{"compound": "Co4AlSi3", "space_group": "Im-3m", "method": "RPA@PBEsol", "remark": "doubtful: it includes the strain energy of another functional's geometry", "ΔH_mix relative to CoSi (Pm3̄m) and CoAl (Pm3̄m) [meV atom⁻¹]": -50.70}